Within DFT-r2SCAN, monoclinic La<sub>2</sub>Al<sub>2</sub>SiGeO<sub>10</sub> (#5) is found to have a volume of 11.7 Å³ per atom.
Sc4Ru3Ga (R-3m) was studied in DFT-r2SCAN, where its volume equals 16.8 Å³ per atom.
rhombohedral La<sub>2</sub>CoNiO<sub>6</sub> (#148) was studied in MACE-MPA-0 (machine-learned potential), where its volume equals 11.9 Å³ per atom.
Within MACE-MPA-0 (machine-learned potential), IrCuO4 (I41md) is found to have a volume of 10.7 Å³ per atom.
monoclinic HgZn<sub>2</sub>S<sub>3</sub> (#4) was studied in DFT-HSE06, where its volume equals 21.8 Å³ per atom.
tetragonal HfTaSi (#139) was studied in MACE-MPA-0 (machine-learned potential), where its volume equals 17.7 Å³ per atom.
Within DFT-r2SCAN, triclinic SrMo<sub>3</sub>W<sub>3</sub>S<sub>8</sub> (#1) (remark: doubtful: the cells may differ in a second way, such as a distortion that only some of them made, so their differences needn't come from the stated change) is found to have a volume of 19.4 Å³ per atom.
Li4Tl2Al2Se3S5 (P1) was studied in SevenNet-0 (machine-learned potential), where its volume equals 23.7 Å³ per atom.
Within DFT-HSE06, orthorhombic Ti<sub>2</sub>Co<sub>3</sub>Cu<sub>3</sub> (#69) is found to have a volume of 11.7 Å³ per atom.
monoclinic SnPt<sub>2</sub>SSe<sub>5</sub> (#8) was studied in r2SCAN+D3(BJ), where its volume equals 22.7 Å³ per atom.
WRuPdSi3 (Pmm2) was studied in DFT-PBEsol, where its volume equals 15.9 Å³ per atom.
monoclinic In<sub>3</sub>GaTe<sub>10</sub> (#8) was studied in rev-vdW-DF2, where its volume equals 34.1 Å³ per atom.